| compound | system | functional | remark | result |
|---|---|---|---|---|
| Ta at the Σ13 (510) symmetric tilt grain boundary about [001] in fcc Cu | solute coverage of one atom per 0.98 nm² | RPBE | the same calculation in r2SCAN missed its lab check | segregation energy from a substitutional site in bulk Cu (negative if bound) (most stable site) -0.78 eV |
| Ru at the Cu(111)/Ta-terminated rock-salt TaN(111) coincidence interface | area per solute 0.72 nm², supercell with 13:9 surface cells, rotation angle 13.9°, in-plane strains in TaN of -2.3% and -2.3% | r2SCAN meta-GGA | not checked against measurements; an idealized interface, with no sites tried inside the TaN; the partner has distorted | segregation energy from a substitutional site in bulk Cu (negative if bound) (most stable site) -0.81 eV |
| interfacial Cr in the Cu(111)/Ti-TiN(111) coincidence interface (Ti-terminated TiN) | substituting on the most open Cu site, one solute atom per 0.66 nm², matched at 4:3 surface cells, rotated by 30°, TiN strained by -2.4% and -2.4% | r2SCAN meta-GGA | not checked against measurements; an idealized interface, with no sites tried inside the TiN | segregation energy from a substitutional site in bulk Cu (negative if bound) -0.11 eV |